| Formula | Space group | Case | Method | Remark | Result |
|---|---|---|---|---|---|
| HfSnGe2O8 | C2/m, no. 12 | N replacing O (next to 1 Ge, 1 Hf and 1 Sn), 1 in 24 | HSE06 | - | substitution energy E_sub 4.9 eV |
| KNa2YBr3Cl3 | P1 | - | r2SCAN | doubtful | average electron effective mass 4.43 m₀ |
| TaIrCoAl | P4mm, no. 99 | Hf replacing Ta, 1 in 8 | r2SCAN | - | unit cell dimension a 2.867 angstrom; c 6.682 angstrom; average nearest-neighbor distance at the 12-coordinate dopant site 2.809 angstrom; lattice volume change on a per-atom basis 0.689 % |
| alpha-Zn3V2O8 | - | - | rev-vdW-DF2 | doubtful: it includes the strain energy of another functional's geometry | formation energy per atom -2.1 eV atom⁻¹ |
| HfSe4 | P4/mcc, no. 124 | - | r2SCAN-L | - | formation energy per atom -0.8 eV atom⁻¹ |
| Cd5S4Se | R-3m, no. 166 | neutral Cd-site vacancy (site 1 of 3), 30-atom cell, from the pure elements | r2SCAN | - | E_form 3.1 eV |
| BaRhIn2 | - | (001) thin film, about 8 Å thick, with Al for the outermost In | PBEsol | - | WF 3.7 eV |
| δ-Pd2Al3 | - | (11-20) slab, 6.3 Å film | MACE-MPA-0 (machine-learned potential) | - | surface energy γ 1.2 J/m^2 |
| Ti3TaC2 | R-3m, no. 166 | neutral Ti-site vacancy, 24-atom cell, from the pure elements | PBEsol | - | E_form 4.5 eV |
| Rb2PdF2Cl2 | Cmmm, no. 65 | Se replacing Cl, 1 in 8 | r2SCAN+D3(BJ)-ATM | - | calculated maximum gap around the Fermi energy 0.683 eV; calculated energy gap between occupied and unoccupied states 0.683 eV |
| Pd9CuBi2 | P4/mmm, no. 123 | Pb replacing Bi, 1 in 4 | HSE06 | - | substitution energy E_sub 0.1 eV |
| WAlO4 | Cmmm, no. 65 | Sb replacing W, 1 in 4 | vdW-DF-cx | - | substitution energy E_sub 3.4 eV |